GGA-PBEsol run on NaInO2 (P63/mmc) finished: average volume per atom = 12.6 Å³ per atom
PET-OMAD-S (machine-learned potential) run on MgIr2Ga (P4/mmm), biaxially strained by +0.75% in the (100) plane finished: lowest zone-center optical phonon frequency (negative if imaginary) = 81.82 cm⁻¹